DFT results

Q: What does r²SCAN, of the electrons alone, at long wavelengths give for CsSrI3 (space group Cmcm)?
A: The refractive index (RI) is 1.770 and the birefringence is 0.016.